Q: What does DFT-r2SCAN give for CaZn7O12 (Im-3)?
A: The volume is 10.3 Å³ per atom.

Q: What does DFT-r2SCAN give for Sc4SeTe3 (#65) (uniaxially strained by +1.2% along [100])?
A: The lattice constant a is 8.306 Å, the lattice constant b is 11.60 Å, the lattice constant c is 4.054 Å, the density is 5.453 g/cm³, the mean distance to the nearest neighbour is 2.794 Å and the shortest distance from Sc to its first shell of neighbours is 2.664 Å.

Task: estimate the MACE-MPA-0 (machine-learned potential) result for CuO3Pt (#148).
Answer: bulk modulus 97 GPa

Q: What does DFT-r2SCAN give for CoScSi2Ta (#12)?
A: The volume is 14.7 Å³ per atom.

Task: estimate the DFT-PBEsol result for AgLaO8SSe (#156).
Answer: formation energy -1.51 eV per atom

Q: What does DFT-PBEsol give for MgNi2Si2 (#63)?
A: The volume is 13.9 Å³ per atom.

Q: What does DD-r2SCANH give for CdI3 (C2) (+1.6% biaxial strain in the (100) plane)?
A: The calculated band gap is 3.53 eV.

Q: What does DFT-r2SCAN give for Rb4Te3Se (Pm)?
A: The onset of strong absorption (10 per μm) is 1.878 eV, the reflectance at 589 nm is 28.72 %, the refractive index at 589 nm is 2.689, the refractive index at 193 nm is 1.563 and the extinction coefficient at 193 nm is 1.601.